| formula | symmetry | system | theory | remark | thin-film resistivity at 295 K (5 nm thick) [μΩ cm] | thin-film resistivity at 295 K (10 nm thick) [μΩ cm] | thin-film resistivity at 295 K (20 nm thick) [μΩ cm] |
|---|---|---|---|---|---|---|---|
| monoclinic CoGe | C2/m | (111) top surface, current in that plane and perpendicular to [1-10], single crystal with fully diffuse surfaces | r²SCAN + a Boltzmann size-effect model | not checked against measurements; its bulk resistivity comes from a calculation that missed its lab check | 49.5 | 37.9 | 31.8 |
| C14 Os2Y | - | J ⟂ [-12-10] within the (10-10) surface plane, single crystal, Fuchs-Sondheimer-type diffuse surfaces with p = 0 | PBEsol + a Boltzmann size-effect model | not checked against measurements; its bulk resistivity comes from a calculation that missed its lab check; the phonons aren't converged; the lattice has imaginary phonons at 295 K in one or more functionals; the mean free path is too short for Boltzmann transport to be reliable | 51.7 | 49.7 | 48.7 |